1. Y2Rh2Zn(010) surface in C2/c, no. 15, film 5.3 angstroms in thickness: r²SCAN+SOC (remark: doubtful: it includes the strain energy of another functional's geometry) surface energy 1.40 J/m²
2. MoMnGaC in P63mc, no. 186, neutral antisite Mo on the Ga sublattice (MoGa), 32-atom supercell, referenced to the pure elements: PBEsol formation energy 1.86 eV